Formula & Case & Functional & Remark & Result \\
\hline
AlMe3 adsorbed on AlN(0001), with NH2 on three in four of the top Al atoms and NH3 on the rest & molecularly adsorbed at 1.00 per nm² & r²SCAN+rVV10 & the slab has an unscreened polarization field & shortest bond from adsorbate Al to surface N 2.09 angstrom; maximum change in Al–C bond length upon adsorption 0.039 angstrom \\
AlMe2Cl adsorbed on amorphous Si3N4 with 4.3 NH2 and 4.3 NH per nm² & molecularly adsorbed at 0.86 per nm² & r²SCAN+rVV10 & one small patch, and a learned potential made the glass; the surface is metastable, as it has a lower form & shortest bond from adsorbate Al to surface N 1.97 angstrom; min. d(H···Cl), H-bond with surface N-H as the donor 2.35 angstrom; maximum change in Al–Cl bond length upon adsorption 0.108 angstrom; maximum change in Al–C bond length upon adsorption 0.032 angstrom \\
AlMeCl2 adsorbed on TiN(111), with a full layer of NH in the places of the next N & molecularly adsorbed at 1.08 per nm² & rev-vdW-DF2 & an idealized termination & shortest bond from adsorbate Al to surface N 1.94 angstrom \\
AlMe3 adsorbed on θ-TaN(0001), with a full layer of NH in the places of the next N & coverage 1.12 per nm², intact & vdW-DF2 & an idealized termination & shortest bond from adsorbate Al to surface N 2.17 angstrom \\